First-principles data

* Ba<sub>4</sub>CrPa<sub>3</sub>O<sub>12</sub> in Im-3m, #229: DFT (r2SCAN) magnetisation 0.035 T, spin polarisation at Fermi level -100 %
* antimony(III) fluoride in Imm2, #44: r2SCAN+rVV10 energy of formation -2.50 eV per atom [observed: SbF3 (orthorhombic, Ama2): formation enthalpy -915.5 kJ/mol (298 K)]
* GdGa<sub>2</sub> in P6/mmm, #191: DFT (r2SCAN) mean Bader charge (Gd) 1.51 e, mean Bader charge (Ga) -0.75 e
* Sc<sub>2</sub>MgPd<sub>2</sub>Zn<sub>2</sub> in C2/m, #12: DFT (r2SCAN) electrons per atom (filled shells, Sc 3d) 1.9, band centre from the Fermi level (filled shells, Sc 3d) -1.90 eV, electrons per atom (filled shells, Pd 4d) 9.4, band centre from the Fermi level (filled shells, Pd 4d) -3.59 eV, electrons per atom (filled shells, Zn 3d) 10, band centre from the Fermi level (filled shells, Zn 3d) -7.38 eV
* AgBiPdS3 in P212121: DFT (r2SCAN) field gradient Vzz (Ag) -5.81 ×10²¹ V/m², field gradient's asymmetry (Ag) 0.45, field gradient Vzz (Bi) -35.0 ×10²¹ V/m², field gradient's asymmetry (Bi) 0.71, quadrupole coupling size (Bi) 357 MHz, highest NQR line (Bi) 57.0 MHz
* Cs<sub>2</sub>AgLuCl<sub>6</sub> in Fm-3m, #225: DFT (r2SCAN) r2SCAN gap without the coupling 4.29 eV
* DyHoO<sub>2</sub>Te in P2<sub>1</sub>/m, #11: hybrid DFT (HSE06) (remark: 4f levels left out) calculated band gap 2.64 eV
* Li2CdUSe4 in P2/m: DFT (r2SCAN) energy of formation -1.30 eV per atom
* SmZn<sub>2</sub>Al<sub>2</sub> in I4/mmm, #139: DFT (r2SCAN) quadrupole coupling size (Al) 5.36 MHz, highest NQR line (Al) 1.61 MHz
* CsTiP<sub>2</sub>S<sub>8</sub> in Cc, #9: r2SCAN+rVV10 mean Bader charge (Cs) 0.87 e, mean Bader charge (Ti) 1.87 e, mean Bader charge (P) 1.65 e, mean Bader charge (S) -0.76 e
* CsBe2MnCl8 in P-1: hybrid DFT (HSE06) calculated least direct gap 1.33 eV
* Mn<sub>3</sub>GeC in Pm-3m, #221: DFT (r2SCAN) states at the Fermi level 0.67 per eV per atom
* VCrRh in P4/nmm, #129: DFT (r2SCAN) states at the Fermi level 0.61 per eV per atom
* MnHf<sub>4</sub>(PO<sub>4</sub>)<sub>6</sub> in R-3, #148: r2SCAN+U bulk over shear modulus 2.11, longitudinal sound speed 6.17 km/s, transverse sound speed 3.33 km/s, mean sound speed 3.71 km/s, Debye temperature 458 K, minimum lattice thermal conductivity 1.2 W/(m K)
* Ag2InMnSe4 in I-4, No. 82: r2SCAN+rVV10 net moment 0.50 μB per atom
* AsTeS2 in P1: r2SCAN+rVV10 bulk modulus 8 GPa
* Ti<sub>2</sub>Ir<sub>3</sub>In<sub>2</sub> in R-3m, #166, Mössbauer signal from 193Ir nuclei: DFT (r2SCAN) mean isomer shift against Ir metal 0.48 mm/s
* LiSr<sub>2</sub>Pt<sub>4</sub>Ge<sub>3</sub> in P-4m2, #115: DFT (r2SCAN) plasma frequency 4.23 eV, rms Fermi velocity 5.38 ×10⁵ m/s, resistivity times mean free path 15.3 ×10⁻¹⁶ Ω m², lowest plasma frequency 3.38 eV, highest plasma frequency 4.60 eV, resistivity times mean free path along best axis 12.5 ×10⁻¹⁶ Ω m²
* TiTaF in Cm, #8: r2SCAN+rVV10 energy of formation -1.61 eV per atom
* BaPd<sub>3</sub>As<sub>2</sub> in C2/m, #12: DFT (r2SCAN) unscreened plasma energy of free electrons 2.96 eV, least unscreened plasma energy over polarisations 2.30 eV, lowest plasmon 11.68 eV, plasmonic quality −ε1/ε2 at 633 nm 0.27, sunlight absorbed by an opaque piece 44 %, daylight through a 10 nm film 40 %
* Co<sub>2</sub>VGe in P6<sub>3</sub>/mmc, #194: DFT (r2SCAN) quadrupole coupling size (V) 4.59 MHz, highest NQR line (V) 0.977 MHz, field gradient Vzz (Ge) 11.9 ×10²¹ V/m², field gradient's asymmetry (Ge) 0.07, quadrupole coupling size (Ge) 56.6 MHz, highest NQR line (Ge) 9.43 MHz
* Ba<sub>2</sub>CdBiSb in Cmc2<sub>1</sub>, #36: r2SCAN+rVV10 mean Bader basin volume (Ba) 31.3 Å³, mean Bader basin volume (Cd) 27.1 Å³, mean Bader basin volume (Bi) 50.4 Å³, mean Bader basin volume (Sb) 52.9 Å³
* Ca<sub>2</sub>LaPaSe<sub>6</sub> in R3, #146: r2SCAN + spin-orbit coupling valence spin splitting 49 meV, valence spin splitting coefficient α 0.41 eV Å, conduction spin splitting 31 meV, conduction spin splitting coefficient α 0.13 eV Å
* Sc2Fe3Ga4 in Fmmm: DFT (r2SCAN) states at the Fermi level 0.53 per eV per atom